Calculated properties

rearranged form of bare monoclinic HfO2(001), after replacing 2.8 O per nm² by S, 1.05 nm² cell / r²SCAN+rVV10 / mean Bader charge (added S bonded to 2 Hf) -1.18 e / mean S-Hf bond length (added S bonded to 2 Hf) 2.514 Å
hydroxylated α-Al2O3(0001) with 15.3 bridge-bonded OH per nm², in which 5.1 OH per nm² have been substituted by F, 1.37 nm² cell / r²SCAN+rVV10 / mean Bader charge (added F bonded to 2 Al) -0.91 e / mean F-Al bond length (added F bonded to 2 Al) 1.843 Å
rearranged form of fluorinated rutile TiO2(110), with terminal F and bridging F, after replacing 5.2 O per nm² by 2 F each, 1.15 nm² cell / r²SCAN+rVV10 (remark: a rebuilt layer, which a real surface needn't reach; sensitive to the slab's thickness) / mean Bader charge (added F bonded to 2 Ti) -0.71 e / mean F-Ti bond length (added F bonded to 2 Ti) 1.991 Å
restructured amorphous SiO2 bearing OH groups, of which 4.1 per nm² have been replaced with chlorine, 1.45 nm² cell / r²SCAN+rVV10 (remark: a rebuilt layer, which a real surface needn't reach; one patch of a glass that a learned potential made) / mean Bader charge (added Cl bonded to 1 Si) -0.78 e / mean Cl-Si bond length (added Cl bonded to 1 Si) 2.017 Å
initially clean Si(100)-p(2×2) with buckled dimers after adsorption of 0.8 HBr molecules per nm², 1.18 nm² cell / r²SCAN+rVV10 / mean Bader charge (added Br bonded to 1 Si) -0.70 e / mean Br-Si bond length (added Br bonded to 1 Si) 2.246 Å
AlN(10-10), with one NH2 on each top Al and one H on each top N, after adsorbing 6.5 HF per nm², 0.93 nm² cell / r²SCAN+rVV10 / mean Bader charge (added H bonded to 1 N) 0.39 e / mean H-N bond length (added H bonded to 1 N) 1.014 Å
m-ZrO2(-111), clean before modification, with 6.8 O nm⁻² converted to 2 F each, 1.33 nm² cell / r²SCAN+rVV10 / mean Bader charge (added F bonded to 1 Zr) -0.66 e / mean F-Zr bond length (added F bonded to 1 Zr) 1.890 Å
bare Al(111) following chlorine adsorption, 10.9 × 10¹⁴ cm⁻² Cl added, 0.83 nm² cell / r²SCAN+rVV10 (remark: a rebuilt layer, which a real surface needn't reach) / mean Bader charge (added Cl bonded to 1 Al) -0.82 e / mean Cl-Al bond length (added Cl bonded to 1 Al) 2.097 Å